Simulation summary

We ran PBEsol on HSE06 geometries on a complex of a C atom occupying a N lattice site and a C atom occupying a N lattice site (C(N)–C(N)) in h-BN (at the measured lattice, charge -1, spin 1/2, about C2v symmetry, nucleus: B with 1 N at 1.47 Å and 2 C at 1.48 Å, 1.48 Å from the atom with the most spin) and found that its ¹¹B Fermi contact term A_iso is -16.2 MHz, its A_dip(¹¹B) (A∥ = A_iso + 2A_dip) is -1.87 MHz, its CQ(¹¹B) is 3.90 MHz and its spin density integrated over the atom's Voronoi cell is -0.010 electrons.

We ran DD-PBE0 on HSE06 geometries on a Ta atom occupying an Al lattice site (Ta(Al)) in AlN (charge 0, spin 1, about C3v symmetry, nucleus: Ta with 5 N at 2.04 to 2.65 Å, part of the defect and with the most spin) and found that its spin density integrated over the atom's Voronoi cell is 1.289 electrons.

We ran r²SCAN+rVV10 on Th diffusion along the coincidence interface of Ir(111) with two sheets of graphene (matched at 13:16 surface cells, rotated by 13.9°, graphene strained by -0.5% and -0.5%) (remark: the same calculation in r2SCAN missed its lab check; an idealized interface) and found that its activation energy for diffusion along [-101] (including any defect formation energy) is 3.51 eV, its activation energy for diffusion along [1-21] (including any defect formation energy) is 3.51 eV, its activation energy difference relative to bulk diffusion, along the easiest direction is 0.26 eV and its activation energy in the easiest direction minus the bulk value, plus the segregation energy is -4.76 eV.

We ran HSE06 hybrid DFT on a complex of an Y atom occupying a Zr lattice site and a F atom occupying an O lattice site (Y(Zr)–F(O)) in zircon-type ZrSiO4 (in its lowest form at each charge) (remark: not checked against measurements) and found that its trap level Et − Ev (1+/0) is 0.02 eV, its pressure coefficient of ε(+1/0) − EV is -7 meV/GPa and its pressure coefficient of the (+1/0) transition level relative to the conduction band, as depth below the CBM is 34 meV/GPa.

When interstitial Ti in amorphous AlN (mean over cells' lowest sites) is calculated with PBEsol on r²SCAN geometries (remark: not checked against measurements; a learned potential made the glass), the trap level Et − Ev (4+/2+) is 0.60 eV.

When an Er-for-C substitution in Si2CN4 (silicon carbodiimide nitride) (No. 41) (using elemental reference phases for the atomic chemical potentials) is calculated with rev-vdW-DF2 with HSE06 band edges (remark: not converged with the cell's size; the guest's 4f shell is frozen; not checked against measurements), the E_form (EF at midgap) is 0.43 eV and the stable charge state q at midgap EF is -1 e.

We ran r²SCAN+rVV10 on Al_ads on free-standing monolayer puckered SnS (remark: not checked against measurements) and found that its binding energy of the free neutral atom to the sheet (positive if bound) is 1.82 eV.

We ran RPBE//r²SCAN+rVV10 on the reaction Cu* + Cl* + Hdmae(g) → Cu vacancy + Cu(dmae)(g) + HCl(g) (dmae = 2-dimethylaminoethoxide) at a top Cu atom (originally bonded to 3 Cl) on CuCl(110) (1.60 nm² cell) (remark: r2SCAN+rVV10 missed its lab check on which materials etch; the whole slab distorted, so it may not be the real surface) and found that its overall energy of reaction per atom etched is 2.60 eV.

We ran LAK on r²SCAN geometries on an O atom (bonded to 2 Ga and 1 Zn; 3.99 Å from the defect) at an O vacancy holding one H (charge +1; as H on metal; the missing O was bonded to 3 Ga; nearest metals Ga at 1.8 Å, Ga at 2.0 Å, Ga at 2.5 Å, Ga at 3.4 Å and In at 3.6 Å) in amorphous 1:4:1 indium-gallium-zinc oxide (remark: such values missed their lab check; a learned potential made the glass) and found that its C_Q (e²qQ/h) of ¹⁷O is 5.33 MHz.

We ran r²SCAN+rVV10 on initially bare Pd(111), after adsorbing 7.6 Cl per nm² (0.79 nm² cell) (remark: its electronic state is in doubt; r2SCAN+rVV10's magnetism here may be an artefact) and found that its ⟨q_Bader⟩ before modification, surface Pd sites taking up 1 added Cl is -0.04 e, its mean Bader charge of surface Pd bonded to 1 added Cl, after modification is 0.17 e, its initial mean bond distance to back-bonded Pd neighbours, intact bonds, for surface Pd that takes up 1 added Cl is 2.754 Å and its mean Pd–Pd back-bond length after modification, intact back bonds of surface Pd bonded to 1 added Cl is 2.744 Å.

When an ordered monolayer of the alcohol C12H26O (R-OH → RO* + ½ H2, R = dodecyl) on Rh(111) (clean surface) (4.02 molecules per nm², 1 per cell) is calculated with rev-vdW-DF2 (remark: this kind of calculation missed its lab check; such changes were mostly too negative), the Φ_coated − Φ_uncoated is -1.44 eV.

We ran GGA-PBEsol on a single H adatom on bare GaN(10-10) (remark: the same calculation in r2SCAN+rVV10 missed its lab check on barriers; the saddle lies beneath the surface) and found that its activation energy for surface diffusion by hopping, second-lowest-barrier direction is 2.045 eV.

We ran harmonic transition-state theory on r²SCAN+rVV10//rev-vdW-DF2 on Ir(CH2CHCH2)(CO)3* → Ir(CO)3* + CH2CHCH2* on Ir(211) precovered with 5.5 H atoms/nm² (1.82 nm² cell) (remark: the same calculation in rev-vdW-DF2 missed its lab check on clean surfaces' barriers; the barrier may be far too high, as the path may not begin at the reactant's lowest pose; may be too fast, as any rise to the separated fragments isn't counted) and found that its log10 of the reactive uptake coefficient at 300 °C, excluding site blocking by the layer is 0.0.

When a surface O atom (bonded to 2 Al, and to Ti of the adsorbate; level with the adsorbate-free surface's top heavy atom; one of 3 alike) beside the adsorbed product of the step O-H* + (O)2TiCl2* → (O)3TiCl* + HCl (earlier: TiCl4 binds at O-H and loses Cl as HCl, then the grafted group loses Cl as HCl to another O-H) on hydroxylated α-Al2O3(0001) surface with 15.3 bridging OH groups per nm² (coverage 0.73 per nm²) is calculated with HSE06 ΔSCF on r²SCAN+rVV10 geometries (remark: its lab check passed, but had no case like this; the product may have lower forms), the O 1s BE (vs. E_vac of the adsorbate-free surface, one-point calibration to experiment) is 534.43 eV and the EB(O 1s) − EB(substrate O 1s) is 0.28 eV.

We ran PBEsol ΔSCF on r²SCAN+rVV10 geometries on a surface Hf atom (bonded to 7 O, and to F of the adsorbate; 2.4 Å below the adsorbate-free surface's top heavy atom) beside intact adsorbed MoF6 on hydroxyl-covered m-HfO2(-111) with terminal OH at 2.3/nm², bridging OH at 2.3/nm² and H2O at 2.3/nm² (coverage 0.76 per nm²) (remark: its lab check passed, but had no case like this; a bond of the surface opens; less sure for a transition metal in a compound) and found that its EB(Hf 4f7/2) − EB(substrate Hf 4f7/2) is 0.47 eV.

We ran HSE06 on r²SCAN geometries on an O atom (bonded to 3 In and 1 Zn; 2.65 Å from the defect) at an O vacancy with one H 4.1 Å away (charge +1; as H on metal; the missing O was bonded to 4 In; the metals nearest to the vacant site are In at 2.2 Å, In at 2.3 Å, In at 2.5 Å, In at 2.7 Å and Zn at 2.9 Å) in a-InZnO (In:Zn = 5:1) (remark: such values missed their lab check; a learned potential made the glass) and found that its C_Q (e²qQ/h) of ¹⁷O is -2.05 MHz.

When an isolated 0.48 nm thick (110) slab of cubic HfN (Fm-3m, No. 225) (3 atomic layers, 300 K, current along [001]) is calculated with r2SCAN meta-GGA (remark: not checked against measurements; magnetic here, unlike the bulk, perhaps spuriously), the width-normalized ballistic conductance is 2.82 G₀/nm, the ballistic conductance normalised to cross-sectional area is 0.457 ×10¹⁵ S/m², the ballistic conductance per unit area relative to bulk is 0.427, the σ/σ_bulk (same constant τ) is 0.194 and the percentage of ballistic conductance carried by majority-spin electrons is 54 %.

We ran r²SCAN+rVV10 on the etch step NF3(g) → F (on 2 Zr) + NF2 (near the surface, with no covalent bond to it) (NF3 breaking its N-F bond) on bare monoclinic ZrO2(001) (1.07 nm² cell) (remark: the surface is metastable, as it has a lower form) and found that its Bader charge of the reacting Zr at the TS is 2.65 e, its Bader charge of the reacting O at the TS is -1.29 e, its Bader charge of the reacting N at the TS is 0.86 e and its Bader charge of the reacting F at the TS is -0.55 e.

We ran optB86b-vdW on r²SCAN geometries on vacancy-mediated migration of Pt in orthorhombic Ni2Si (Pnma, No. 62) (on Ni's site, paired with a vacancy of Ni, axes b < a < c, rich limits set by the pure elements or spontaneous vacancies, ignoring other compounds) (remark: the same calculation in r2SCAN missed its lab check; diffusion in real samples may be far faster) and found that its activation energy for diffusion including vacancy formation in the nickel-rich limit is 2.28 eV and its activation energy for diffusion including vacancy formation in the silicon-rich limit is 1.48 eV.

We ran transition-state theory with Eckart tunneling on PBE0-D3(BJ)//ωB97X-D3(BJ) on the gas-phase insertion MoHCp(CO)3 + SiH2 → Mo(SiH3)Cp(CO)3 (remark: the same calculation in ωB97M-V missed its lab check on rates; a lower saddle may exist; one step's saddle wasn't found in DFT; overstated, as the saddle lies below the reactants; may be far slower at low pressure) and found that its base-10 logarithm of the limiting high-pressure rate constant k∞ in cm³ molecule⁻¹ s⁻¹ at 100 °C is -9.4, its base-10 logarithm of the limiting high-pressure rate constant k∞ in cm³ molecule⁻¹ s⁻¹ at 200 °C is -9.3, its base-10 logarithm of the limiting high-pressure rate constant k∞ in cm³ molecule⁻¹ s⁻¹ at 300 °C is -9.3 and its base-10 logarithm of the limiting high-pressure rate constant k∞ in cm³ molecule⁻¹ s⁻¹ at 400 °C is -9.2.

We ran r²SCAN with half a core hole on an O atom (neighbours Zn at 1.92 Å (which has 4 O), Zn at 2.01 Å (4 O), Zn at 2.07 Å (4 O), Zn at 2.12 Å (5 O)) in a-InZnO (In:Zn = 1:5) (defect-free, quenched sample 6, 1 eV broadening, energy scale calibrated to ZnO's measured peak) (remark: such values missed their lab check; a learned potential made the glass) and found that its O K-edge absorption onset at a cross section of 0.25 Mb is 531.78 eV, its centre of gravity of the oxygen K-edge X-ray absorption spectrum over 528–548 eV is 538.68 eV, its O K-edge NEXAFS peak position (1st of 4) is 535.1 eV, its energy of the 2nd of 4 maxima in the oxygen K-edge X-ray absorption spectrum is 537.6 eV, its O K-edge photoabsorption peak location (no. 3 of 4) is 543.5 eV and its oxygen K-edge absorption peak energy (4th of 4 peaks) is 547.1 eV.

When the reaction N-H* + Ta(NtBu)(NEtMe)3 → N-Ta(NtBu)(NEtMe)2* + HNEtMe (first ligand exchange) on TaN(0001) (θ phase), NH-terminated with every next-layer N site filled by NH (0.89 nm² cell) is calculated with rev-vdW-DF2//r²SCAN+rVV10 (remark: not checked against measurements; its electronic state is in doubt), the adsorption energy before reaction, E(adsorbed) − E(separated) is -1.11 eV, the reaction energy ΔE, separated reactants → separated products is -0.14 eV, the reaction energy at the most stable site found, from separated reactants to separated products is -1.04 eV and the reaction energy from separated reactants to adsorbed products, before desorption is -0.01 eV.

We ran PBEsol on rescaled r²SCAN geometries on a free-standing wire, 1.16 nm across and running along [110], of cubic AuAl2 (Fm-3m, No. 225) (25 atoms per repeat, as Al16Au9, 300 K, current along the wire) (remark: not checked against measurements) and found that its ballistic-limit conductance (chemical potential shift Δμ = -0.2 eV) is 9.21 G₀, its ballistic-limit conductance (chemical potential shift Δμ = -0.1 eV) is 8.88 G₀, its ballistic-limit conductance (chemical potential shift Δμ = +0.1 eV) is 8.96 G₀ and its ballistic-limit conductance (chemical potential shift Δμ = +0.2 eV) is 8.70 G₀.

We ran ωB97X-D3(BJ) on the reaction of TiI4 with PH3 to form Ti(PH2)I3 and HI in the gas phase and found that its interatomic distance R(Ti-P) of the newly created bond in the first product is 2.37 Å, its Mayer bond order between the newly bonded Ti and P atoms in the first product is 1.17, its first product's Hirshfeld charge on titanium is 0.20 e, its distance between the newly bonded H and I atoms in the second product is 1.61 Å and its BO_Mayer(H–I) of the new bond in product 2 is 0.99.